Simulation summary

wurtzite aluminum nitride, V_Al-Y_Al, charge -1, spin 1, about Cs symmetry, nucleus: N with 4 Al at 1.88 to 1.89 Å, 2.89 Å from the atom with the most spin, mean of 2 alike
functional: PBEsol on HSE06 geometries
a_iso(¹⁴N): 1.17 MHz
¹⁴N anisotropic hyperfine constant b (A∥ = a + 2b): 1.10 MHz
¹⁴N nuclear quadrupole coupling constant: -0.04 MHz
integrated spin magnetization in the atom's Voronoi volume: 0.039 electrons